Computed values

## monoclinic YbZr(PO4)2 in C2
r2SCAN meta-GGA results
sizes of spin moments (with spin-orbit coupling, Yb): 0.21 μB
sizes of spin moments (with spin-orbit coupling, Zr): 0.16 μB
net spin moment (with spin-orbit coupling): 0.33 μB per formula unit

## monoclinic RbTl3U2Te6 in C2/m
r²SCAN+rVV10 results
sizes of spin moments (with spin-orbit coupling, U): 2.04 μB

## monoclinic AgSnGeO5 in C2/c
r2SCAN meta-GGA results
sizes of spin moments (with spin-orbit coupling, Ag): 0.45 μB

## Li2BaU2S7 in I4/mmm
r2SCAN meta-GGA results
sizes of spin moments (with spin-orbit coupling, U): 1.07 μB

## rhombohedral CaTaAs2 in R-3m
r2SCAN meta-GGA results
sizes of spin moments (with spin-orbit coupling, Ta): 0.28 μB

## AgPbF4 in I4/mcm
r2SCAN meta-GGA results
sizes of spin moments (with spin-orbit coupling, Ag): 0.55 μB

## rhombohedral Tl8USe6 in R-3
r²SCAN+rVV10 results
sizes of spin moments (with spin-orbit coupling, U): 1.86 μB

## rhombohedral Cs2VI6 in R-3m
r²SCAN+U+rVV10 results
sizes of spin moments (with spin-orbit coupling, V): 1.97 μB

## cubic Ba2PdCmO6 in Fm-3m
r2SCAN meta-GGA results
sizes of spin moments (with spin-orbit coupling, Cm): 5.29 μB
net spin moment (with spin-orbit coupling): 5.81 μB per formula unit

## monoclinic CaFeTaO5 in C2/c
r²SCAN+U results
sizes of spin moments (with spin-orbit coupling, Fe): 3.75 μB

## orthorhombic MnCu2Au5 in Pbam
r2SCAN meta-GGA results
sizes of spin moments (with spin-orbit coupling, Mn): 4.18 μB

## tetragonal CuAuO2 in I4122
r2SCAN meta-GGA results
sizes of spin moments (with spin-orbit coupling, Cu): 0.35 μB
sizes of spin moments (with spin-orbit coupling, Au): 0.17 μB
net spin moment (with spin-orbit coupling): 0.15 μB per formula unit

## orthorhombic CsScNpSe5 in Cmcm
r²SCAN+rVV10 results
sizes of spin moments (with spin-orbit coupling, Np): 2.89 μB
net spin moment (with spin-orbit coupling): 2.89 μB per formula unit

## tetragonal Tl2CuNiF6 in P4/mmm
r²SCAN+U results
sizes of spin moments (with spin-orbit coupling, Cu): 0.81 μB
sizes of spin moments (with spin-orbit coupling, Ni): 1.74 μB

## TiNi4Pt3 in I4/mmm
r2SCAN meta-GGA results
sizes of spin moments (with spin-orbit coupling, Ti): 0.13 μB
sizes of spin moments (with spin-orbit coupling, Ni): 0.22 μB
net spin moment (with spin-orbit coupling): 0.83 μB per formula unit

## cubic Ba4CaPa3O12 in Im-3m
r2SCAN meta-GGA results
sizes of spin moments (with spin-orbit coupling, Pa): 0.21 μB
net spin moment (with spin-orbit coupling): 0.29 μB per formula unit